Calculated properties

r2SCAN meta-GGA run on Cs2ZnF4 (I4/mmm) finished: hole mass (in the ab plane) = 2.7 m_e
r2SCAN + spin-orbit coupling run on AgBSe₂ (#4) finished: r2SCAN gap with the coupling = 1.18 eV
r2SCAN meta-GGA run on Sn₆RhSc₂ (#65) finished: formation energy = -0.43 eV/atom
r2SCAN+rVV10 run on C₆H₁₂O₁₄P₂Zn (#2) finished: hole mass (at 7° from b) = 5.6 m_e, hole mass (at 6° from the normal to the bc plane) = 11 m_e, hole mass (at 6° from the normal to the ab plane) = 33 m_e
r2SCAN+U shifted to the HSE06 gap run on SrCaMnP₂O₈ (#2) finished: refractive index at long wavelengths = 1.67, electronic permittivity = 2.79, refractive index at 589 nm = 1.69, birefringence at long wavelengths = 0.020, birefringence at 589 nm = 0.021, Abbe number = 67
r2SCAN meta-GGA run on WCaO₄ (#13) finished: hole mass (at 7° from a) = 2.1 m_e, hole mass (along b) = 6.7 m_e, hole mass (at 7° from the normal to the ab plane) = 9.3 m_e
r2SCAN meta-GGA run on Y8CAs4S3 (R-3m) finished: mean Bader basin volume (Y) = 15.2 Å³, mean Bader basin volume (C) = 24.1 Å³, mean Bader basin volume (As) = 32.1 Å³, mean Bader basin volume (S) = 27.8 Å³
r2SCAN meta-GGA run on AlAuAg₄ (#65) finished: elastic constant (C44) = 49.2 GPa, elastic constant (C55) = 60.2 GPa, elastic constant (C66) = 40.2 GPa